First-principles data

ZrHfO₄ [No. 7], (F_O–F_O) defect complex, polar orthorhombic phase, Hf and Zr in alternate (001) planes, charge -1, spin 1/2, on the O site with 1 Hf and 2 Zr at a mean 2.11 Å and the O site with 1 Hf and 2 Zr at a mean 2.11 Å, about C1 symmetry, nucleus: Zr with 6 O at 2.09 to 2.55 Å and 1 F at 2.14 Å, 3.31 Å from the atom with the most spin / r2SCAN on HSE06 geometries (remark: hardly checked against measurements for such a metal; this charge is never the stable one; the orbital term is left out, and may be large; the isotropic part lacks core polarization; in a test radical the isotropic part was over 25% off the all-electron value) / axial hyperfine parameter b of ⁹¹Zr (defined by A∥ = a + 2b) -7.85 MHz